Computed values

According to r²SCAN, a (103) slab of tetragonal CaPt2Al2 (I4/mmm) (Al-terminated, with Pt beneath) has a tensile surface stress averaged over directions of 0.9 N/m.

At the r²SCAN level, a (10-10) slab of 2H delafossite CuInO2 (CuO2-terminated, with 2 In beneath) shows a tensile surface stress averaged over directions of 1.3 N/m.

According to r²SCAN, a (110) slab of fluorite-type CuAl2 (CuAl2-terminated, with CuAl2 beneath) has a tensile surface stress averaged over directions of 1.0 N/m.

At the r²SCAN level, the (010) surface of Sr6Ge5N2 (Pmmn) (ending in Ge over Sr, Sr, Ge and N) shows a tensile surface stress averaged over directions of 0.2 N/m.

At the r²SCAN+rVV10 level, a (001) slab of tetragonal MgIn2SnAs4 (I-42m) (terminated by a half-occupied layer of In, with 2 As beneath) shows a tensile surface stress averaged over directions of 0.3 N/m.

According to r²SCAN+U, a (10-1) slab of brannerite-type MnV2O6 (O-terminated, with O and VO beneath) has a tensile surface stress averaged over directions of 2.5 N/m.

According to r²SCAN, a (0001) slab of hexagonal BaPt5 (P6/mmm) (terminated by a half-occupied layer of BaPt2, with 3 Pt beneath) has a tensile surface stress averaged over directions of 2.7 N/m.

According to r²SCAN, a (0001) slab of trigonal Ca3Cu2Zn2As4 (P-3m1) (Zn-terminated, with As beneath) has a tensile surface stress averaged over directions of 0.6 N/m.

At the r²SCAN+rVV10 level, the (101) surface of Tl5Se2I (I4/mcm) (ending in half a plane of Tl over Se) shows a tensile surface stress averaged over directions of 0.4 N/m.

According to r²SCAN+rVV10, the (10-1) surface of Ba2GaSnAs (P21/m) (ending in Sn over Ba) has a tensile surface stress averaged over directions of -0.5 N/m.

According to r²SCAN, a (0001) slab of rhombohedral Zr3Ru4In (R-3m) (terminated by a half-occupied layer of In, with Ru beneath) has a tensile surface stress averaged over directions of 2.0 N/m.

According to r²SCAN, the (010) surface of LaTaO4 (C2/c) (ending in 2 O over La) has a tensile surface stress averaged over directions of 1.1 N/m.

At the r²SCAN level, the (010) surface of ZrPt (Cmcm) (ending in Zr over Pt) shows a tensile surface stress averaged over directions of 2.0 N/m.

At the r²SCAN level, a (131) slab of monoclinic Sc2HfP3 (C2/m) (Sc2HfP3-terminated, with Sc2HfP3 beneath) shows a tensile surface stress averaged over directions of 2.0 N/m.

According to r²SCAN, a (11-1) slab of monoclinic Sr3CuRhO6 (C2/c) (Sr-terminated, with Sr and 2 O beneath) has a tensile surface stress averaged over directions of 1.0 N/m.

At the r²SCAN+rVV10 level, a (001) slab of orthorhombic Sr2In3Bi3 (Pmmm) (terminated by a half-occupied layer of InBi, with In beneath) shows a tensile surface stress averaged over directions of -0.1 N/m.

According to r²SCAN, a (001) slab of orthorhombic Nb7B4C4 (Immm) (NbC-terminated, with NbC and Nb beneath) has a tensile surface stress averaged over directions of 2.8 N/m.

According to r²SCAN, a (0001) slab of V2CP MAX phase (terminated by a half-occupied layer of P, with V beneath) has a tensile surface stress averaged over directions of 4.4 N/m.

According to r²SCAN+rVV10, the (001) surface of AgIn3P2Se2 (P-4m2) (ending in half a plane of Ag over Se) has a tensile surface stress averaged over directions of 0.1 N/m.

At the r²SCAN level, a (001) slab of monoclinic Hf3Zr2Fe2 (C2/m) (Hf-terminated, with Fe beneath) shows a tensile surface stress averaged over directions of 0.4 N/m.

At the r²SCAN+rVV10 level, a (20-1) slab of monoclinic Sb2Se3 (C2/m) (SbSe-terminated, with Se and Sb beneath) shows a tensile surface stress averaged over directions of 0.3 N/m.

According to r²SCAN, a (010) slab of orthorhombic La2NCl3 (Ibam) (Cl-terminated, with La beneath) has a tensile surface stress averaged over directions of 0.9 N/m.

According to r²SCAN, a (001) slab of triclinic La2Ru2Ga3 (P-1) (terminated by a half-occupied layer of Ga, with Ru beneath) has a tensile surface stress averaged over directions of 1.4 N/m.

At the r²SCAN level, a (001) slab of tetragonal Sc2FeZnC (P4/mmm) (terminated by a half-occupied layer of FeZn, with Sc2C beneath) shows a tensile surface stress averaged over directions of 0.3 N/m.

At the r²SCAN level, a (100) slab of tetragonal Nb3Si2 (P4/mbm) (terminated by a half-occupied layer of Nb, with Si beneath) shows a tensile surface stress averaged over directions of 2.2 N/m.

At the r²SCAN+rVV10 level, the (31-2) surface of Sn5TeSe4 (C2/m) (ending in Sn5TeSe4 over Sn5TeSe4) shows a tensile surface stress averaged over directions of -0.4 N/m.

According to r²SCAN, a (10-10) slab of hexagonal Mn3Ge (P63/mmc) (MnGe-terminated, with 2 Mn beneath) has a tensile surface stress averaged over directions of 0.6 N/m.

According to r²SCAN, a (20-1) slab of monoclinic Sc2FeGe2 (C2/m) (Sc-terminated, with Ge beneath) has a tensile surface stress averaged over directions of 0.8 N/m.

According to r²SCAN, a (100) slab of orthorhombic MnCuAs (Pnma) (Mn-terminated, with Cu beneath) has a tensile surface stress averaged over directions of -1.0 N/m.

According to r²SCAN+rVV10, a (101) slab of orthorhombic (H3O)CdCl3 (Pnma) (Cl-terminated, with 2 Cl beneath) has a tensile surface stress averaged over directions of 0.4 N/m.

According to r²SCAN, a (100) slab of orthorhombic RuAs (Pnma) (terminated by a half-occupied layer of Ru, with As beneath) has a tensile surface stress averaged over directions of 0.9 N/m.

At the r²SCAN level, a (103) slab of tetragonal Ba2TmCu3O6 (P4/mmm) (O-terminated, with O and O beneath) (remark: 4f levels left out) shows a tensile surface stress averaged over directions of 0.8 N/m.